First-principles data

TiSi (space group Pnma, orthorhombic), phosphorus interstitial migration, direction of minimum diffusion coefficient: [001] by RPBE + harmonic transition-state theory on rescaled r2SCAN geometries and vibrations (remark: not checked against measurements; most of the impurity would be trapped at vacancies, so a measured diffusivity would be lower) → common logarithm of the diffusion constant in m² s⁻¹ at 100 °C -34.1, common logarithm of the diffusion constant in m² s⁻¹ at 400 °C -21.6, common logarithm of the diffusion constant in m² s⁻¹ at 800 °C -15.9, activation energy for diffusion from the Arrhenius slope at 400 °C 2.07 eV, base-10 logarithm of the Arrhenius prefactor for diffusion in m²/s at 400 °C -6.2